* α-cristobalite SiO2(101) with 4.9 single silanols per nm², band of the O-H stretch of hydrogen-bonded OH bonded to Si (one mode per cell) at the reacting site before the step O-HfCl3* + H2Se → O-HfCl2(SeH)* + HCl (earlier: HfCl4 binds at O-H and loses Cl as HCl), 1.6 nm² cell: rev-vdW-DF2 average length of the stretching bonds 0.981 Å
* pristine Ru(0001), band of the C-C stretch of CH bonded to two C and Ru (mixed with the bend of CH bonded to two C and Ru; the 3rd highest in wavenumber of 3 such; one mode per cell) at the reacting site before the step C5H5* → C5H4* + H* (earlier: Cp is adsorbed alone), simulation cell of 1.0 nm²: rev-vdW-DF2 average length of the stretching bonds 1.471 Å
* dimerized Si(100) slab (2×1 reconstruction, one terminal H per dimer atom), band of the C-N stretch of N bonded to C and Mo (mixed with the rock of CH3 bonded to C; skeletal bend at C bonded to three C and N; the 2nd highest in wavenumber of 3 such; one mode per cell) at the reacting site after the step Si-H* + Mo(NtBu)2(NMe2)2 → Si-Mo(NtBu)2(NMe2)* + HNMe2, simulation cell of 1.2 nm²: r2SCAN+rVV10 (remark: the product may have lower forms) average length of the stretching bonds 1.447 Å, longitudinal Cartesian force constant between the bonded atoms 14.9 eV/Å², portion of the band attributable to the stated motion 39 %
* amorphous InGaZnO$_4$ with 6.9 OH/nm², band of the O-C stretch of CH bonded to two C and O (mixed with the C-C stretch of CH3 bonded to C; one mode per cell) at the reacting site before the step O-AlMe(OiPr)* + H2O → O-Al(OH)(OiPr)* + CH4 (earlier: AlMe2(OiPr) monomer binds at O-H and loses Me as CH4), simulation cell of 1.2 nm²: PBEsol (remark: one small patch, and a learned potential made the glass) average length of the stretching bonds 1.452 Å